Calculated properties

Calculations on an F atom (bonded to 4 Hf of the surface) of reacted NF3 (split into NO (with O from the slab, with no bond to the surface) and 3 × F (on Hf)) on amorphous HfO2 with 6.7 F per nm² (coverage 0.84 per nm²) with HSE06 ΔSCF on r²SCAN+rVV10 geometries (remark: not checked against measurements; one small patch, and a learned potential made the glass; the surface is metastable, as it has a lower form; other products may be lower) yield a core-level F 1s binding-energy shift (relative to F bonded to N in gaseous NF3) of -3.64 eV.